Calculated properties

With PBEsol, we obtain for Zr2TiSnO8 in C222, orthorhombic an alloy formation enthalpy from the I-4m2 parent compounds ZrTiO4 and ZrSnO4 of 1.148 meV atom⁻¹ and a largest normal-mode wavenumber at the simulation cell's Brillouin-zone center of 797.2 cm⁻¹.